DFT results

SrCaTa2O6 (I-42m); MACE-MPA-0 (machine-learned potential); volume: 13.0 Å³ per atom
ScBiO2Te (I4mm), -2% biaxial strain in the (110) plane; GGA-PBEsol; volume: 17.3 Å³ per atom
TaNbC2 (Pmma); SevenNet-l3i5 (machine-learned potential); volume: 11.3 Å³ per atom
Sn2Sb2Te5 (R3m, rhombohedral), (0001) in-plane biaxial strain of +1%; DFT-LDA; volume: 32.0 Å³ per atom